Computed values

r2SCAN+rVV10 run on bismuth selenobromide (P63mc) finished: hole mass (in the ab plane) = 1.2 m_e, hole mass (along c) = 0.93 m_e
r2SCAN+U run on TiVO4 (P1) finished: hole mass (at 19° from [1−10]) = 4.3 m_e, hole mass (at 8° from [110]) = 9.8 m_e, hole mass (at 8° from the normal to the ab plane) = 19 m_e
r2SCAN+rVV10 run on Na3InPa2Te6 (C2/m) finished: hole mass (at 2° from c) = 0.62 m_e, hole mass (along b) = 0.88 m_e, hole mass (at 2° from the normal to the bc plane) = 9.5 m_e
DFT-r2SCAN run on Ca3AlN3 (P63/m) finished: hole mass (in the ab plane) = 3.2 m_e, hole mass (along c) = 1.3 m_e
r2SCAN+rVV10 run on defect chalcopyrite CdAl2Se4 (I-4) finished: hole mass (in the ab plane) = 1.8 m_e, hole mass (along c) = 1.2 m_e
r2SCAN+U+rVV10 run on TlCuMnCl6 (C2) finished: hole mass (at 17° from [10−1]) = 0.60 m_e, hole mass (along b) = 1.3 m_e, hole mass (at 18° from [101]) = 6.2 m_e
r2SCAN+rVV10 run on Rb3NdAc2Te6 (C2/m) finished: hole mass (along a) = 0.58 m_e, hole mass (along b) = 0.58 m_e, hole mass (normal to the ab plane) = 2.4 m_e
r2SCAN+rVV10 run on Cs3Pr2TmS6 (C2/m) finished: hole mass (along a) = 0.79 m_e, hole mass (along b) = 0.79 m_e, hole mass (normal to the ab plane) = 4.3 m_e
DFT-r2SCAN run on La2MgS4 (I-42d) finished: hole mass (in the ab plane) = 0.81 m_e, hole mass (along c) = 2.6 m_e
r2SCAN+rVV10 run on C16H21BrO (P21) finished: hole mass (along b) = 1.8 m_e, hole mass (at 16° from a) = 31 m_e
r2SCAN+rVV10 run on TbYGeBr2 (P3m1) finished: hole mass (in the ab plane) = 0.74 m_e, hole mass (along c) = 17 m_e
DFT-r2SCAN run on NiSi3P4 (I-42m) finished: hole mass (in the ab plane) = 0.37 m_e, hole mass (along c) = 0.34 m_e
DFT-r2SCAN run on TlMnScS3 (Cmcm) finished: hole mass (along c) = 1.1 m_e, hole mass (along b) = 1.1 m_e, hole mass (along a) = 1.6 m_e
r2SCAN+U run on K2MnU3O12 (R-3m) finished: hole mass (in the ab plane) = 7.5 m_e, hole mass (along c) = 1.6 m_e
r2SCAN+U run on CsV3O(PO4)(P2O7)2 (Cm) finished: hole mass (at 2° from c) = 2.9 m_e, hole mass (at 2° from the normal to the bc plane) = 5.0 m_e, hole mass (along b) = 40 m_e
DFT-r2SCAN run on SrInIO6 (P-31c) finished: hole mass (in the ab plane) = 9.0 m_e, hole mass (along c) = 5.9 m_e